Formula  Symmetry  System  Method  Density of states N(E) averaged over approximately EF ± 0.4 eV [states/eV per atom]
TiPtSi2 (titanium platinum silicide)  Pmmm  -2.4% uniaxial strain along [010]  PBE  0.549